RhFr4O4 (C2/m) was studied in r²SCAN+rVV10, where its site-averaged Rh spin moment (incl. induced contributions) equals 3 μ_B.

Within r²SCAN+U, MnTiTeO6 (P-31c) is found to have an electron mass m* in the basal (ab) plane of 0.85 m0 and an electron effective mass along the c axis of 5.8 m0.

La5Ge2Te2 (Cmce) was studied in r²SCAN+rVV10, where its computed E_g^SOC equals 0.00 eV.

IrNiCrW (Pmmm) was studied in DFT-r2SCAN, where its avg. Im ε_inter for λ from 800 to 2500 nm equals 41.

Within DFT-r2SCAN, Cs2RbAlH6 (Fm-3m) is found to have a mean atoms-in-molecules (AIM) charge on Cs of 0.79 e, a mean atoms-in-molecules (AIM) charge on Rb of 0.77 e, a mean atoms-in-molecules (AIM) charge on Al of 2.34 e and a mean atoms-in-molecules (AIM) charge on H of -0.78 e.

Within DFT-r2SCAN, Na2BeGe2O6 (Fdd2) is found to have an energy spacing of the two uppermost valence bands of 0.00 eV.

C12H21NO2 (P-1) was studied in r²SCAN+rVV10, where its average Bader volume per C atom equals 8.1 Å3, its average Bader volume per H atom equals 6.5 Å3, its average Bader volume per O atom equals 15.4 Å3 and its average Bader volume per N atom equals 11.6 Å3.

Within DFT-r2SCAN, Cs3AcSb2O8 (P-3m1) is found to have a computed direct gap E_g,dir with spin-orbit coupling included of 3.47 eV.

Hg3SbI3 (Pm) was studied in r²SCAN+rVV10, where its b-axis hole effective mass equals 0.073 m0, its effective mass of holes at 5° to the c-axis equals 1.1 m0 and its hole effective mass at 5° from the normal to the bc plane equals 4.7 m0.

Within r²SCAN shifted to the HSE06 gap, PtAg2Cl2F4 (C2/m) is found to have a long-wavelength limit of the optical refractive index n_∞ of 2.06, an electronic contribution to the dielectric constant of 4.24, a refractive index at a wavelength of 589 nm of 2.16, a static electronic birefringence of 0.154, a birefringence (λ = 589 nm) of 0.187 and a direct absorption onset at α = 1 μm⁻¹ of 2.96 eV.

Within r²SCAN+rVV10, BiHoI6 (C2) is found to have a m_e* of 1.20 m0.

Within r²SCAN shifted to the HSE06 gap, Ba3Ga2H6P6O18 (R-3) is found to have a long-wavelength limit of the optical refractive index n_∞ of 1.65, an electronic contribution to the dielectric constant of 2.72, a refractive index at a wavelength of 589 nm of 1.67, a static electronic birefringence of 0.005, a birefringence (λ = 589 nm) of 0.005 and a constringence of 67.

Within DFT-r2SCAN, InMnNa2S4 (P2/m) is found to have a volume per atom of 19.8 A^3/atom.

Sc4W2Zn3C3 (C2/c) was studied in DFT-r2SCAN, where its Sc 3d projected DOS at the Fermi level (states/eV per Sc atom) equals 0.58, its W 5d projected DOS at the Fermi level (states/eV per W atom) equals 0.70, its Zn 3d projected DOS at the Fermi level (states/eV per Zn atom) equals 0.010 and its C 2p projected DOS at the Fermi level (states/eV per C atom) equals 0.18.

Within r²SCAN+rVV10, In5LiCl6 (C2/m) is found to have a distance between the nearest lithium and chlorine atoms of 2.49 Å and a distance between the nearest indium and chlorine atoms of 2.83 Å.

Within DFT-r2SCAN, Zn3Ru (I4/mmm) is found to have an interband ε_2 at 3 eV of 14 and an interband ε_2 at 5 eV of 11.

Ag5PdSr6 (Cmmm) was studied in DFT-r2SCAN, where its volume per atom equals 28.8 A^3/atom.

Within DFT-r2SCAN, Ga4Rh4Ca3 (I-43m) is found to have an interband ε_2 at 0.5 eV of 100, an interband ε_2 at 0.75 eV of 50, an interband ε_2 at 1 eV of 43, an interband ε_2 at 1.25 eV of 28, an interband ε_2 at 1.5 eV of 19 and an interband ε_2 at 2 eV of 16.

Within DFT-r2SCAN, In6AgCa (Cmmm) is found to have an abs. cross section per particle volume (small sphere in water, 400–700 nm) of 7.6 μm²/μm³ and an abs. cross section per particle volume (small sphere in water, 700–1350 nm) of 1.7 μm²/μm³.

Be2HgTl2Cl6 (P-1) was studied in r²SCAN+rVV10, where its occupied Cl 3p band center relative to the valence band maximum equals -2.62 eV.

MgBiTeO6 (P-31c) was studied in DFT-r2SCAN, where its distance between the nearest tellurium and oxygen atoms equals 1.93 Å, its distance between the nearest magnesium and oxygen atoms equals 2.06 Å and its distance between the nearest bismuth and oxygen atoms equals 2.27 Å.

metallic rhodium (Cmcm) was studied in DFT-r2SCAN, where its interband ε_2 at 0.5 eV equals 222, its interband ε_2 at 0.75 eV equals 129, its interband ε_2 at 1 eV equals 95, its interband ε_2 at 1.25 eV equals 76, its interband ε_2 at 1.5 eV equals 62 and its interband ε_2 at 2 eV equals 37.

Ga2IrCa2 (C2/m) was studied in DFT-r2SCAN, where its Ir 5d PDOS per atom integrated over occupied states equals 8.3, its iridium 5d band centre (filled states only, Fermi level at zero) equals -2.48 eV, its Ga 4s PDOS per atom integrated over occupied states equals 1.4, its gallium 4s band centre (filled states only, Fermi level at zero) equals -6.38 eV, its Ga 4p PDOS per atom integrated over occupied states equals 2.6 and its gallium 4p band centre (filled states only, Fermi level at zero) equals -2.31 eV.

Within DFT-r2SCAN, Mn2NiAg2S6 (C2/m) is found to have a modulus of elasticity in shear of 14.8 GPa, an elastic modulus (E) of 40.2 GPa, a Poisson's coefficient ν of 0.36, a mass density of 4.39 g cm⁻³, an incompressibility K of 34.7 GPa and an A_U of 35.

SrGaOsO6 (P312) was studied in DFT-HSE06, where its computed energy gap equals 1.35 eV.

Within DFT-r2SCAN, Ca6Rh5O15 (R32) is found to have a volume per atom of 12.4 A^3/atom.

Ni2La3Ge3 (Cmcm) was studied in DFT-r2SCAN, where its Ge 4s PDOS per atom integrated over occupied states equals 1.4, its germanium 4s band centre (filled states only, Fermi level at zero) equals -8.28 eV, its Ge 4p PDOS per atom integrated over occupied states equals 3.0 and its germanium 4p band centre (filled states only, Fermi level at zero) equals -2.20 eV.

Within DFT-HSE06, Co2CrCa4C5 (C2/m) is found to have a computed energy gap of 0.00 eV.

Sc3CaSe4 (Cmmm) was studied in DFT-r2SCAN, where its average Bader volume per Ca atom equals 12.8 Å3, its average Bader volume per Sc atom equals 11.9 Å3 and its average Bader volume per Se atom equals 30.9 Å3.

VTaCa2O6 (P-1) was studied in r²SCAN+U, where its bulk/shear modulus ratio equals 1.91, its speed of sound (longitudinal) equals 7.26 km s⁻¹, its shear wave velocity equals 4.03 km s⁻¹, its average sound velocity equals 4.49 km s⁻¹, its Debye temperature T_D equals 588 K and its minimum phonon thermal conductivity equals 1.7 W m-1 K-1.

Within DFT-r2SCAN, Li10B14O25Cl2 (F23) is found to have an energy spacing of the two uppermost valence bands of 0.00 eV.

Within DFT-r2SCAN, BiMgRh2O6 (R3) is found to have an EFG V_zz (Bi) of 20.0 ×10²¹ V/m², a Bi quadrupolar asymmetry parameter η_Q of 0.00, a magnitude of the Bi quadrupole coupling constant of 204 MHz, a highest nuclear quadrupole resonance frequency of bismuth of 34.0 MHz, an EFG V_zz (Mg) of 0.91 ×10²¹ V/m² and a Mg quadrupolar asymmetry parameter η_Q of 0.00.